Simulation summary

compound  symmetry  case  functional  remark  ⁸⁷Sr Fermi contact constant a [MHz]  ⁸⁷Sr anisotropic hyperfine coupling b (A∥ = a + 2b) [MHz]
tetragonal strontium titanate  I4/mcm, no. 140  Tc on the Ti site, charge +2, spin 1/2, about C1 symmetry, nucleus: Sr with 12 O at 2.65 to 2.87 Å, 3.42 Å from the atom with the most spin  PBEsol on HSE06 geometries  some of the distortion may be the host's own; the isotropic part lacks core polarization  -1.03  -0.18